Calculated properties

Compound & Space group & Case & Functional & Remark & Highest Γ-point phonon frequency [cm-1] \\
\hline
BaCaIr2Ge6 & Amm2, orthorhombic & at 6 GPa & PBEsol & without LO-TO splitting & 277 \\
AlB2N3 & Cm, monoclinic & uniaxial strain ε = -2% along [100] & rev-vdW-DF2 & without LO-TO splitting & 1292 \\